Simulation summary

Within transition-state theory on rev-vdW-DF2//r2SCAN+rVV10, the reaction C4H12NOSi* + H2 → C4H13NOSi + H* at a full inhibitor layer of bis(dimethylamino)dimethylsilane (bound by SiMe2(NMe2)2 + H* → SiC4H12N* + C2H7N; 2.3 per nm²) on hydroxylated ZrO₂(-111) in the monoclinic phase, with 4.5 bridging OH/nm² (1.33 nm² cell, gas at 10 Pa) (remark: r2SCAN+rVV10 missed its lab check on layers' densities and losses; a higher saddle may lie on the way; other bonds change too; with estimated vibrations) is found to have a log10 of the site-normalized net reaction rate in s⁻¹ at 150 °C, with competing channels neglected of -20.6, a log10 of the site-normalized net reaction rate in s⁻¹ at 250 °C, with competing channels neglected of -14.9, a log10 of the site-normalized net reaction rate in s⁻¹ at 350 °C, with competing channels neglected of -11.4 and a log10 of the site-normalized net reaction rate in s⁻¹ at 450 °C, with competing channels neglected of -9.5. Within transition-state theory on ωB97M-V//r2SCAN+rVV10, the reaction [C6H5S]* + Hf(NMe2)4 → NMe2* + [C6H5S]Hf(NMe2)3 (Hf(NMe2)4 = tetrakis(dimethylamido)hafnium) at a full inhibitor layer of benzenethiol (bound by PhSH + OH* → C6H5S* + H2O; 4.2 per nm²), less one molecule per cell, on amorphous HfO₂ with 6.7 OH per 100 Å² of surface (1.19 nm² cell, gas at 10 Pa) (remark: not checked against measurements; from a constrained structure, not a true saddle; one patch of a glass that a learned potential made; the separated products may be too high; the true top may be higher; with estimated vibrations) is found to have a log10 of the site-normalized net reaction rate in s⁻¹ at 150 °C, with competing channels neglected of 3.0, a log10 of the site-normalized net reaction rate in s⁻¹ at 250 °C, with competing channels neglected of 1.8 and a log10 of the site-normalized net reaction rate in s⁻¹ at 350 °C, with competing channels neglected of 0.6. The reaction O-H* + MoOCl4 → O-MoOCl3* + HCl at a full inhibitor layer of acetic acid (bound by AcOH + OH* → C2H3O2* + H2O; 5.4 per nm²), less one molecule per cell, on amorphous Al₂O₃ with 7.2 OH per 100 Å² of surface (1.11 nm² cell, gas at 10 Pa) was studied in transition-state theory on optB88-vdW//r2SCAN+rVV10 (remark: not checked against measurements; a surface atom is drawn up, over an unknown barrier; an unconfirmed saddle; one patch of a glass that a learned potential made; the reference layer relaxed to a lower form; the slab has a lower form; with estimated vibrations), where its log10 of the site-normalized net reaction rate in s⁻¹ at 250 °C, with competing channels neglected equals -6.7, its log10 of the site-normalized net reaction rate in s⁻¹ at 400 °C, with competing channels neglected equals -5.2 and its log10 of the site-normalized net reaction rate in s⁻¹ at 550 °C, with competing channels neglected equals -4.1. Within transition-state theory on r2SCAN+rVV10, the reaction HfI4 → HfI3* + I* at a full inhibitor layer of acetylacetone (enol) (bound by Hacac → C5H7O2* + ½ H2; 2.5 per nm²), less one molecule per cell, on bare ruthenium(0001) (1.57 nm² cell, gas at 10 Pa) (remark: not checked against measurements; from a constrained structure, not a true saddle; the inhibitors move aside, over an unknown barrier; with estimated vibrations) is found to have a log10 of the site-normalized net reaction rate in s⁻¹ at 150 °C, with competing channels neglected of 4.0, a log10 of the site-normalized net reaction rate in s⁻¹ at 250 °C, with competing channels neglected of 3.9 and a log10 of the site-normalized net reaction rate in s⁻¹ at 350 °C, with competing channels neglected of 3.9. Within transition-state theory on HSE06-D3(BJ)//r2SCAN+rVV10, the reaction Ru(tmm)(CO)3 → Ru(tmm)(CO)2* + CO (Ru(tmm)(CO)3 = tricarbonyl(trimethylenemethane)ruthenium) at a full inhibitor layer of acetic acid (bound by AcOH + NH2* → C2H3O2* + NH3; 4.3 per nm²) on NH₂/NH-terminated amorphous Si₃N₄ (4.3 NH₂/nm², 4.3 NH/nm²) (1.16 nm² cell, gas at 10 Pa) (remark: not checked against measurements; a spectator ligand has slipped on or left its metal; from a constrained structure, not a true saddle; its edge-sharing tetrahedra may be unusually reactive; one patch of a glass that a learned potential made; the constraint may raise the top; the slab has a lower form; the true top may be higher; with estimated vibrations) is found to have a log10 of the site-normalized net reaction rate in s⁻¹ at 150 °C, with competing channels neglected of -22.4, a log10 of the site-normalized net reaction rate in s⁻¹ at 250 °C, with competing channels neglected of -18.2 and a log10 of the site-normalized net reaction rate in s⁻¹ at 350 °C, with competing channels neglected of -15.3. Within transition-state theory on optB88-vdW//r2SCAN+rVV10, the reaction [C2H3O2]* + Ru(tmm)(CO)3 → [C2H3O2]Ru(tmm)(CO)2* + CO (Ru(tmm)(CO)3 = tricarbonyl(trimethylenemethane)ruthenium) at a full inhibitor layer of acetic acid (bound by AcOH → C2H3O2* + ½ H2; 7.4 per nm²), less one molecule per cell, on bare tungsten(110) (1.48 nm² cell, gas at 10 Pa) (remark: not checked against measurements; a lower path may exist; an unconfirmed saddle; with estimated vibrations) is found to have a log10 of the site-normalized net reaction rate in s⁻¹ at 150 °C, with competing channels neglected of -23.6, a log10 of the site-normalized net reaction rate in s⁻¹ at 250 °C, with competing channels neglected of -19.7 and a log10 of the site-normalized net reaction rate in s⁻¹ at 350 °C, with competing channels neglected of -17.1. Within transition-state theory on optB88-vdW//r2SCAN+rVV10, the reaction C4H9S* + H2 → BuSH + H* at a full inhibitor layer of butanethiol (bound by BuSH + OH* → C4H9S* + H2O; 2.7 per nm²) on amorphous TiO₂ with 4.1 OH per 100 Å² of surface (1.46 nm² cell, gas at 10 Pa) (remark: r2SCAN+rVV10 missed its lab check on layers' densities and losses; one patch of a glass that a learned potential made; the loss may only thin the layer) is found to have a log10 of the site-normalized net reaction rate in s⁻¹ at 150 °C, with competing channels neglected of -15.5, a log10 of the site-normalized net reaction rate in s⁻¹ at 250 °C, with competing channels neglected of -11.1, a log10 of the site-normalized net reaction rate in s⁻¹ at 350 °C, with competing channels neglected of -8.1 and a log10 of the site-normalized net reaction rate in s⁻¹ at 450 °C, with competing channels neglected of -6.0. The reaction [C8H18O3P]* + Ru(tmm)(CO)3 → [C8H18O3P]Ru(tmm)(CO)2* + CO (Ru(tmm)(CO)3 = tricarbonyl(trimethylenemethane)ruthenium) at a full inhibitor layer of octylphosphonic acid (bound by OctPO3H2 + OH* → PC8H18O3* + H2O; 0.7 per nm²) on methylated a-SiO₂ (SiOCH model) with 2.8 Si-CH₃ and 1.4 OH per nm² (1.45 nm² cell, gas at 10 Pa) was studied in transition-state theory on ωB97M-V//r2SCAN+rVV10 (remark: not checked against measurements; an unconfirmed saddle; one patch of a glass that a learned potential made; the separated products may be too high; the slab may have a lower form; with estimated vibrations), where its log10 of the site-normalized net reaction rate in s⁻¹ at 150 °C, with competing channels neglected equals -15.1, its log10 of the site-normalized net reaction rate in s⁻¹ at 250 °C, with competing channels neglected equals -12.4 and its log10 of the site-normalized net reaction rate in s⁻¹ at 350 °C, with competing channels neglected equals -10.4. Within transition-state theory on r2SCAN+rVV10, the reaction [C6H6N]* + HfCl4 → Cl* + [C6H6N]HfCl3 at a full inhibitor layer of aniline (bound by aniline + OH* → C6H6N* + H2O; 4.2 per nm²) on Cu2O(100) with 5.6 bridging OH per nm² (a model of copper's native oxide) (1.43 nm² cell, gas at 10 Pa) (remark: not checked against measurements; from a constrained structure, not a true saddle; in the adsorbed product the ligand only bridges to the surface; with estimated vibrations) is found to have a log10 of the site-normalized net reaction rate in s⁻¹ at 150 °C, with competing channels neglected of -11.2, a log10 of the site-normalized net reaction rate in s⁻¹ at 250 °C, with competing channels neglected of -9.1 and a log10 of the site-normalized net reaction rate in s⁻¹ at 350 °C, with competing channels neglected of -7.6. Within transition-state theory on r2SCAN+rVV10, the reaction Ru(tmm)(CO)3 → Ru(tmm)(CO)2* + CO* (Ru(tmm)(CO)3 = tricarbonyl(trimethylenemethane)ruthenium) at a full inhibitor layer of acetylacetone (enol) (bound by Hacac → C5H7O2* + H*; 2.6 per nm²) on bare C54-phase TiSi₂(001) (1.57 nm² cell, gas at 10 Pa) (remark: not checked against measurements; a higher saddle may lie on the way; from a constrained structure, not a true saddle; other bonds change too; the inhibitors move aside, over an unknown barrier; the product can fall back, so it assumes a further step that takes 1 s; the slab has a lower form; with estimated vibrations) is found to have a log10 of the site-normalized net reaction rate in s⁻¹ at 150 °C, with competing channels neglected of -30.7, a log10 of the site-normalized net reaction rate in s⁻¹ at 250 °C, with competing channels neglected of -27.7 and a log10 of the site-normalized net reaction rate in s⁻¹ at 350 °C, with competing channels neglected of -25.7. The reaction butanal → C4H7O* + H* (as an enolate) on amorphous WO3 with 4.1 OH per nm² (a model of tungsten's native oxide) (1.46 nm² cell, gas at 10 Pa) was studied in transition-state theory on rev-vdW-DF2//r2SCAN+rVV10 (remark: this method missed its lab check on sticking probabilities; a lower path may exist; one patch of a glass that a learned potential made; the product can fall back, so it assumes a further step that takes 1 s; with estimated vibrations), where its log10 of the site-normalized net reaction rate in s⁻¹ at 150 °C, with competing channels neglected equals -14.2, its log10 of the site-normalized net reaction rate in s⁻¹ at 250 °C, with competing channels neglected equals -14.3, its log10 of the site-normalized net reaction rate in s⁻¹ at 350 °C, with competing channels neglected equals -14.4 and its log10 of the site-normalized net reaction rate in s⁻¹ at 450 °C, with competing channels neglected equals -14.4. Within transition-state theory on rev-vdW-DF2//r2SCAN+rVV10, the reaction MoCl5 → MoCl4* + Cl* at a full inhibitor layer of tris(dimethylamino)(methyl)silane (bound by SiMe(NMe2)3 → SiC5H15N2* + C2H6N*; 1.3 per nm²) on bare molybdenum(110) (1.54 nm² cell, gas at 10 Pa) (remark: not checked against measurements; an upper limit; the adsorbed precursor is ionized, so this holds only at about one per cell; the inhibitors move aside, over an unknown barrier; with estimated vibrations) is found to have a log10 of the site-normalized net reaction rate in s⁻¹ at 250 °C, with competing channels neglected of 4.1, a log10 of the site-normalized net reaction rate in s⁻¹ at 400 °C, with competing channels neglected of 2.8 and a log10 of the site-normalized net reaction rate in s⁻¹ at 550 °C, with competing channels neglected of -0.3. Within transition-state theory on HSE06-D3(BJ)//r2SCAN+rVV10, the reaction aniline → NHPh* + H* (by N-H scission, opening one of the surface's Si-N bonds) on a-Si₂N₂O surface with 1.7 NH₂ nm⁻², 3.4 OH nm⁻² and 3.4 NH nm⁻² (1.18 nm² cell, gas at 10 Pa) (remark: r2SCAN+rVV10 missed its lab check on sticking probabilities; its edge-sharing tetrahedra may be unusually reactive; one patch of a glass that a learned potential made; the product can fall back, so it assumes a further step that takes 1 s; the slab has a lower form; with estimated vibrations) is found to have a log10 of the site-normalized net reaction rate in s⁻¹ at 150 °C, with competing channels neglected of -11.1, a log10 of the site-normalized net reaction rate in s⁻¹ at 250 °C, with competing channels neglected of -9.2, a log10 of the site-normalized net reaction rate in s⁻¹ at 350 °C, with competing channels neglected of -8.0 and a log10 of the site-normalized net reaction rate in s⁻¹ at 450 °C, with competing channels neglected of -8.4. The reaction Mo(NtBu)2(NMe2)2 → Mo(NtBu)2(NMe2)* + NMe2* (Mo(NtBu)2(NMe2)2 = bis(tert-butylimido)bis(dimethylamido)molybdenum) at a full inhibitor layer of butanethiol (bound by BuSH → C4H9S* + ½ H2; 5.6 per nm²), less one molecule per cell, on TiN (100), bare (1.78 nm² cell, gas at 10 Pa) was studied in transition-state theory on rev-vdW-DF2//r2SCAN+rVV10 (remark: not checked against measurements; a surface atom is drawn up, over an unknown barrier; from a constrained structure, not a true saddle; its electronic state is in doubt; the final products' energy is unknown; the reference layer relaxed to a lower form; with estimated vibrations), where its log10 of the site-normalized net reaction rate in s⁻¹ at 150 °C, with competing channels neglected equals -71.0, its log10 of the site-normalized net reaction rate in s⁻¹ at 250 °C, with competing channels neglected equals -58.8 and its log10 of the site-normalized net reaction rate in s⁻¹ at 350 °C, with competing channels neglected equals -50.5. The reaction Hf(NMe2)4 → C8H23HfN4* + H* (by C-H scission; Hf(NMe2)4 = tetrakis(dimethylamido)hafnium) at a full inhibitor layer of thiophene (bound by thiophene → C4H3S* + ½ H2; 4.7 per nm²) on bare copper(111) (1.48 nm² cell, gas at 10 Pa) was studied in transition-state theory on rev-vdW-DF2//r2SCAN+rVV10 (remark: not checked against measurements; a product has no bond to the surface, and might desorb; an unconfirmed saddle; assumes that the H is carried off; the inhibitors move aside, over an unknown barrier; with estimated vibrations), where its log10 of the site-normalized net reaction rate in s⁻¹ at 150 °C, with competing channels neglected equals -24.1, its log10 of the site-normalized net reaction rate in s⁻¹ at 250 °C, with competing channels neglected equals -20.5 and its log10 of the site-normalized net reaction rate in s⁻¹ at 350 °C, with competing channels neglected equals -18.0.